{"compound": "Y8C3OS4", "space_group": "R-3m", "method": "anisotropic Eliashberg theory in r2SCAN", "superconducting temperature by anisotropic Eliashberg theory in r2SCAN, with any correction for spin-orbit coupling [K]": 0.0}
{"compound": "CaRu6P4", "space_group": "P-6m2", "method": "anisotropic Eliashberg theory in r2SCAN", "superconducting temperature by anisotropic Eliashberg theory in r2SCAN, with any correction for spin-orbit coupling [K]": 0.0}